Computed values

grain boundary diffusion of Al along the Σ7 (321)[-111] symmetric tilt boundary in fcc Ir; RPBE (remark: the same calculation in r2SCAN missed its lab check); migration energy of the Al–vacancy pair on Ir sites along [-111]: 1.29 eV; migration energy of the Al–vacancy pair on Ir sites along [1-45]: 1.41 eV; Em(Al_i) along [-111], interstitial or interstitialcy: 2.16 eV; Em(Al_i) along [1-45], interstitial or interstitialcy: 2.50 eV
wurtzite AlN [P63mc], vanadium atom occupying an aluminum lattice site, energetically preferred configuration in each charge state; HSE06 (remark: not checked against measurements); lowest principal value of the force dipole tensor at defect charge q = +1, Fermi level at the top of the valence band (positive when it dilates the crystal): -0.6 eV; elastic dipole tensor, middle principal component, q = +1, EF at VBM, positive if the defect expands the lattice: -0.6 eV; largest principal value of the elastic dipole tensor in charge state +1 with the Fermi level at the VBM (positive for lattice expansion): 6.0 eV
amorphous 10:1:1 indium-gallium-zinc oxide, O atom (bonded to 2 In, 1 Ga and 1 Zn; 3.61 Å from the defect) at interstitial H (charge -1; as H on metal; nearest metals Ga at 1.6 Å, In at 2.9 Å, In at 3.1 Å, Zn at 3.2 Å and In at 3.3 Å); r2SCAN (remark: such values missed their lab check; a learned potential made the glass; the structure isn't a minimum in HSE06; usually not the lowest form at this charge); nuclear quadrupole coupling constant C_Q of ¹⁷O: 1.40 MHz; quadrupolar asymmetry: 0.75
CCCHCHO adsorbed on Rh(100); RPBE//rev-vdW-DF2 (remark: the same calculation in rev-vdW-DF2 missed its lab check); formation energy relative to CH4(g), H2O(g) and H2(g): 6.02 eV
a single Hf adatom at a B step (with a triangular microfacet) of Pt(111); transition-state theory on PBEsol (remark: the same calculation in r2SCAN+rVV10 missed its lab check on barriers; the adatom is metastable, as it's lower once it enters or rearranges the surface; the prefactor is assumed, and may be tenfold off; only a scale, as the barrier is under 3 kT); exchange rate per path for step descent at 100 °C: 2e+11 s⁻¹; exchange rate per path for step descent at 250 °C: 3.9e+11 s⁻¹; exchange rate per path for step descent at 400 °C: 5.8e+11 s⁻¹
the reaction CH3O* → HCHO* + H* on Al-terminated NiAl(100); harmonic transition-state theory on r2SCAN+rVV10//rev-vdW-DF2 (remark: the same calculation in rev-vdW-DF2 missed its lab check on barriers); log₁₀ of the forward rate constant kf (s⁻¹) at 200 °C: -0.8; log₁₀ of the forward rate constant kf (s⁻¹) at 300 °C: 1.5; log₁₀ of the forward rate constant kf (s⁻¹) at 400 °C: 3.1; log10 of the reverse rate constant in s⁻¹ at 300 °C, per site at unit coverages: 0.1
zinc-blende BN, Cr_i, neutral charge state; r2SCAN + T-matrix and Boltzmann transport (remark: this method missed its lab check; may not be converged in the phonon mesh; rough, as it's largely extrapolated to long waves; rough, as an atom is too loosely held to be harmonic); phonon heat conductivity for 1 × 10²¹ defects per cubic centimeter at room temperature: 27.0 W/(m K)
product complex of the gas-phase abstraction Rh(EtCp)(chd) + F → Rh(cyclo[CH2CHCHCHCHCH])(EtCp) + HF, doublet; chd: 1,3-cyclohexadiene; r2SCAN-D4//ωB97X-D3(BJ) (remark: not checked against measurements); relative enthalpy ΔH at 298 K (isolated reactants taken as zero): -258.8 kJ mol⁻¹
non-crystalline Ga2O3, Ga atom (bonded to 4 O; 2.39 Å from the defect) at interstitial H (charge +1; as a hydroxyl; nearest metals Ga at 2.4 Å, Ga at 2.5 Å, Ga at 2.5 Å, Ga at 2.6 Å and Ga at 3.0 Å); LAK on r2SCAN geometries (remark: such values missed their lab check; a learned potential made the glass); nuclear quadrupole coupling constant C_Q of ⁷¹Ga: 23.0 MHz
Ge(110) with a single hydrogen atom chemisorbed on each first-layer germanium atom, etch step (*Ge)(*GeH)GeF2 + HCl(g) → (*GeH)GeClF2 + *GeH (HCl breaking the Ge-Ge back bond; once the site has reacted with 1 HF), simulation cell of 1.36 nm²; transition-state theory on RPBE//r2SCAN+rVV10 (remark: r2SCAN+rVV10 missed its lab check on barriers); log10 of the forward rate per vacant site (s⁻¹) from the gas at a reactant partial pressure of 1 Torr and 25 °C: -26.8; log10 of the forward rate per vacant site (s⁻¹) from the gas at a reactant partial pressure of 1 Torr and 250 °C: -14.0; log10 of the forward rate per vacant site (s⁻¹) from the gas at a reactant partial pressure of 1 Torr and 600 °C: -7.1
orthorhombic (Pca2_1) Hf0.5Zr0.5O2(001) ferroelectric capacitor with Ag(111) electrodes at zero bias, thickness = 8 cation planes, ordered alloy configuration, misfit strain applied to the fcc Ag electrodes, abrupt interfaces and a single domain assumed, polarization w.r.t. nonpolar cubic fluorite; RPBE on r2SCAN+rVV10 geometries (remark: not checked against measurements); internal electric field along the film normal (positive along the polarization): 3.0 MV/cm
amorphous HfO2 with 6.7 OH/nm², band of the antisymmetric Hf-O stretch of OH bonded to two Hf (one mode per cell) at the reacting site after the step O-H* + HfCl4 → O-HfCl3* + HCl, in-plane cell area of 1.2 nm²; PBEsol (remark: such values missed their lab check in r2SCAN+rVV10; one small patch, and a learned potential made the glass; the product may have lower forms); harmonic frequency: 516 1/cm
metal-ferroelectric-metal stack of (001)-oriented P4mm BaTiO3 and Pt(001) electrodes at zero bias, film of 17 cation planes ending in BaO, fcc Pt taking the film's in-plane lattice, abrupt single-domain model, one complete Sr layer replacing the outermost cations at the top interface, top interface at the tail of P; PBEsol on r2SCAN+rVV10 geometries (remark: not checked against measurements); internal electric field along the film normal (positive along the polarization): 0.7 MV/cm
α-quartz SiO2, (C_O + K_i) complex, overall spin moment 1 μB when the defect charge is 0, 0 μB when it is -1; HISS; offset ΔQ of the potential energy curve minima for charge states 0 and -1: 1.62 amu^½ Å; largest atomic displacement between the 0 and -1 charge states: 0.09 Å
near-interface O vacancy in the nitrided SiO2/4H-SiC system on the polar (0001) and (000-1) faces, defect 5.4 Å deep in amorphous SiO2 from interface no. 2, nitridated SiO2 on the C face of (000-1) 4H-SiC, at a site bound to 2 Si; HSE06 (remark: one site in one model; the carrier is trapped on other atoms nearby; its rebonding leaves an atom further out short of a bond; not converged with the cell's size; this method missed its lab check); effective correlation energy U_eff at charge state +1: 1.33 eV
initially bare Cu(100), after adsorbing 15.8 F per nm², removal of one surface atom as Cu(g), 1.01 nm² cell; RPBE//r2SCAN+rVV10 (remark: not checked against measurements; a rebuilt layer, which a real surface needn't reach; an upper bound); removal energy at the easiest site found, with any ligands taken from the surface: 2.92 eV
Ta(NMe2)5 adsorbed on fluorinated wurtzite ZnO(10-10), with 11.9 F per nm², molecular adsorption, coverage 0.50 nm⁻²; r2SCAN+rVV10 (remark: the gap nearly closes, so it's sensitive to the cell and method; the surface is metastable, as it has a lower form; a bond of the surface opens); slab deformation energy: 1.33 eV; molecular deformation energy on adsorption: 1.11 eV; interaction energy between the deformed adsorbate and the deformed surface: -4.67 eV; nonlocal vdW term of the adsorption energy: -0.84 eV
m-ZrO2, (Mg_Zr + Y_Zr) complex, charge 0, spin 1/2, about C1 symmetry, nucleus: Zr with 7 O at 2.06 to 2.32 Å, 2.32 Å from the atom with the most spin; PBEsol on HSE06 geometries (remark: the isotropic part lacks core polarization); ⁹¹Zr anisotropic hyperfine coupling constant b (A∥ = a + 2b): -0.54 MHz
gaseous ScH(OiPr)2⁻, doublet, anion of: hydridodiisopropoxoscandium; ωB97X-D3(BJ); zero-point vibrational energy (ZPVE): 5.427 eV
cubic Y2O3, (Al_Y + O_i) complex, energetically preferred configuration in each charge state; r2SCAN (remark: not checked against measurements); (2+/0) defect level above the top of the valence band: 0.16 eV; pressure coefficient of the energy separation from the VBM up to the (+2/0) level: -11 meV/GPa; pressure coefficient of EC − ε(+2/0): 38 meV/GPa
antiparallel bilayer of MgBr2 on GaSe with its upper layer shifted 7/12 of the cell's long diagonal from AbbA AcB stacking, sites lettered bottom to top, anions in capitals, strained to a common lattice, AbbA BaC at 1/3; r2SCAN+rVV10 (remark: not checked against measurements); sliding energy relative to the AbbA BaC registry: 6.93 meV per unit cell; interlayer distance between facing atomic planes: 3.385 Å; electrostatic potential step Δφ across the slab (vacuum above minus below): 102.7 mV
orthorhombic MoN [Pnma], S bound to the N vacancy, S neighboring 6 Mo and 6 N, vacancy creation included, reference states: S2(g) for added S, elemental nitrogen for removed N; PBEsol on rescaled r2SCAN geometries (remark: not checked against measurements; the defect's cell may have distorted, which slightly raises its energy); dissolution energy neglecting zero-point vibrations: 1.58 eV; ΔE_sol (with r2SCAN ZPE correction): 1.64 eV
HfSiO4 [I41/amd], Y on Hf's site next to Y on Hf's site, in its lowest form at each charge; r2SCAN (remark: the pair may not be bound; not checked against measurements); lowest principal value of the force dipole tensor at defect charge q = -2, Fermi level at the top of the valence band (positive when it dilates the crystal): 26.9 eV; elastic dipole tensor, middle principal component, q = -2, EF at VBM, positive if the defect expands the lattice: 27.4 eV; largest principal value of the elastic dipole tensor in charge state -2 with the Fermi level at the VBM (positive for lattice expansion): 29.8 eV
N vacancy in the interfacial region of pseudomorphic Al0.5Ga0.5N on GaN(0001), d = 1.5 Å from interface 2 into Al0.5Ga0.5N, the N face (000-1) of GaN against Al0.5Ga0.5N, Al_2Ga_2 coordination; HSE06 (remark: one site in one model; this method missed its lab check); isotropic 69Ga hyperfine splitting constant of the atom bearing the most spin density, in the 0 charge state: 1792.3 MHz